Calculated properties

r2SCAN gives AlGd2Ge6 in C2/m, monoclinic an average QTAIM charge of Gd of 1.50 e, an average QTAIM charge of Al of 1.71 e and an average QTAIM charge of Ge of -0.78 e. r2SCAN predicts that strontium magnesium molybdate in Fm-3m, cubic has an average QTAIM charge of Sr of 1.65 e, an average QTAIM charge of Mg of 1.76 e, an average QTAIM charge of Mo of 2.88 e and an average QTAIM charge of O of -1.32 e. r²SCAN+rVV10 gives Cd3MgSe4 in P-43m, cubic an average QTAIM charge of Mg of 1.65 e, an average QTAIM charge of Cd of 0.81 e and an average QTAIM charge of Se of -1.02 e. r²SCAN+rVV10 gives C12H12MnN10O2 in P2_1/c, monoclinic an average QTAIM charge of Mn of 1.54 e, an average QTAIM charge of C of 0.34 e, an average QTAIM charge of O of -1.30 e, an average QTAIM charge of N of -0.64 e and an average QTAIM charge of H of 0.28 e. r²SCAN+rVV10 predicts that U2MnK2Se6 in C2/m, monoclinic has an average QTAIM charge of K of 0.81 e, an average QTAIM charge of Mn of 1.21 e, an average QTAIM charge of U of 1.96 e and an average QTAIM charge of Se of -1.12 e. r2SCAN gives Au2Cs4Cl in Fdd2, orthorhombic an average QTAIM charge of Cs of 0.72 e, an average QTAIM charge of Au of -0.90 e and an average QTAIM charge of Cl of -0.87 e. r2SCAN gives Al4Ga2Zn in R-3m, rhombohedral an average QTAIM charge of Zn of -0.44 e, an average QTAIM charge of Ga of -0.49 e and an average QTAIM charge of Al of 0.36 e. r2SCAN gives powellite (calcium molybdate) an average QTAIM charge of Ca of 1.67 e, an average QTAIM charge of Mo of 2.76 e and an average QTAIM charge of O of -1.11 e. r2SCAN gives Sr6Nb7O21 in R-3 an average QTAIM charge of Sr of 1.64 e, an average QTAIM charge of Nb of 2.61 e and an average QTAIM charge of O of -1.34 e. r2SCAN predicts that AlZnPdNi in P4mm, tetragonal has an average QTAIM charge of Ni of -1.09 e, an average QTAIM charge of Pd of -1.12 e, an average QTAIM charge of Zn of 0.31 e and an average QTAIM charge of Al of 1.91 e. r2SCAN gives Ga2Pd3La2 in Cmcm, orthorhombic an average QTAIM charge of La of 1.52 e, an average QTAIM charge of Pd of -1.04 e and an average QTAIM charge of Ga of 0.05 e. r2SCAN predicts that GaRh2La in R-3m, rhombohedral has an average QTAIM charge of La of 1.48 e, an average QTAIM charge of Rh of -0.86 e and an average QTAIM charge of Ga of 0.24 e.